First-principles data

We ran DD-PBE0 on HSE06 geometries on an interstitial Rh atom (Rh_{i}) in α-alumina [R-3c, #167] (charge +2, spin 1/2, about Ci symmetry, nucleus: Al with 6 O at 1.82 to 1.99 Å, 3.73 Å from the atom with the most spin, mean of 2 alike) (remark: the isotropic part lacks core polarization) and found that its ²⁷Al isotropic hyperfine coupling constant is 6.19 MHz and its ²⁷Al anisotropic hyperfine constant b (A∥ = a + 2b) is 1.07 MHz.

When Sc on Al's site next to Ti on Al's site in wurtzite AlN [P63mc] (charge 0, spin 1/2, about Cs symmetry, nucleus: Al with 4 N at 1.87 to 1.90 Å, 3.16 Å from the atom with the most spin, mean of 2 alike) is calculated with r2SCAN on HSE06 geometries (remark: the isotropic part lacks core polarization), the ²⁷Al isotropic hyperfine coupling constant is 15.0 MHz and the ²⁷Al anisotropic hyperfine constant b (A∥ = a + 2b) is 1.09 MHz.